* Fe3InSnPb (space group Amm2): r²SCAN mass per unit volume 8.830 g/cm³, mean distance to the closest neighbouring atom 2.668 Å, mean bond length at the Sn site for 6-fold coordination 2.732 Å, mean bond length at the Pb site for 6-fold coordination 2.790 Å
* CaRuCoSi2 (space group I-4m2): HSE06 mean density of states in a window of roughly ±0.4 eV centred on E_F 0.364 states/eV per atom
* CoPt2Al (space group P4/mmm), neutral Al-on-Pt antisite, 32-atom supercell, referenced to the pure elements: PET-OMat-S (machine-learned potential) formation energy E_f -0.5 eV
* Ti2Cr2GaS8 (space group Imm2), P substituting for S (next to 2 Cr, 1 Ga and 1 Ti), 1 in 16: MS0 mean density of states in a window of roughly ±0.4 eV centred on E_F 0.135 states/eV per atom, spin polarisation near the Fermi level 32.24 %, net spin magnetisation per cell 12.79 Bohr magnetons, maximum spin magnetic moment on a single atom 2.848 Bohr magnetons
* AgHg2I5 (space group P1), neutral Ag vacancy, 32-atom cell, from the pure elements: MS0 (remark: doubtful: it includes the strain energy of another functional's geometry) formation energy E_f 1.0 eV
* Sr2MoWO6 (space group C2/m): PET-OMat-S (machine-learned potential) volume per atom 14 Å3/atom
* W2TiSi2C5 (space group R3m): HSE06 mean density of states in a window of roughly ±0.4 eV centred on E_F 0.274 states/eV per atom
* SrPtCuAs2 (space group P4/nmm): PBEsol lowest Γ-point phonon frequency excluding acoustic modes (imaginary reported as negative) 43.31 1/cm
* SrAgAuSnS4 (space group C2): r²SCAN mean bond length at the Ag site for 2-fold coordination 2.455 Å
* akimotoite (magnesium metasilicate) (space group R-3), As-on-Si substitution, 1 in every 8 substituted: r²SCAN cell parameter a 4.787 Å, c-axis lattice parameter 13.60 Å, ⟨d⟩ from the doped site to its 6 NNs 1.965 Å, volume change per atom 2.649 %
* ZrAuIn (space group F-43m), Cd substituting for In, 1 in 8: LDA computed energy separation between the highest filled and lowest empty states 0.000 eV
* Sc3Te2Se2 (space group C2/m), (110) facet, 7.4 Å thick film: PBEsol surface energy σ 0.7 J/m2
* BaLa5S8 (space group I-4), neutral Ba-on-La antisite (site 1 of 2), cell size N_atoms = 28: HSE06 mean density of states in a window of roughly ±0.4 eV centred on E_F 0.423 states/eV per atom
* MnCo4 (space group I4/m), (110) facet, 3.9 Å thick film: r2SCAN+SOC net spin moment 2.3 μ_B/atom
* Cd2OSe (space group I-42d): HSE06 computed energy gap 0.9 eV
* GaSi2P (space group I-42d): LDA ΔH_f -0.1 eV/atom
* CaIr2SiGe (space group P4/nmm): r2SCAN+D3(BJ)-ATM mean density of states in a window of roughly ±0.2 eV centred on E_F 0.447 states/eV per atom
* BaPd2InGe (space group P4/nmm), (100) surface, 4.5 Å film: r2SCAN+D3(BJ)-ATM mean density of states in a window of roughly ±0.2 eV centred on E_F 0.424 states/eV per atom
* ScBiSe3 (space group R3m): MACE-MPA-0+D3(BJ) (machine-learned potential) compression modulus 41 GPa
* RhAl3S6 (space group R-3), (11-20) surface, 9.0 Å film: HSE06 IP 7.0 eV
* BaSbSe2F (space group P21/c), sheet, 2L: HSE12+SOC computed energy gap 2.0 eV
* LaAuSTe (space group Pbcm), Br-on-S substitution, 1 in every 8 substituted: r²SCAN cell parameter a 6.554 Å, unit-cell parameter b 7.810 Å, c-axis lattice parameter 8.117 Å, average nearest-neighbor distance at the doped site 3.167 Å, volume change per atom 1.125 %
* Fe5Ni6Ge, (001) film, about 10 Å thick (on the ordered crystal's own axes): GAM WF 4.3 eV
* Ca4Au3Sb (space group I4/mmm), neutral Au vacancy (14-fold site), cell size N_atoms = 32: r²SCAN (remark: doubtful) mean density of states in a window of roughly ±0.4 eV centred on E_F 0.456 states/eV per atom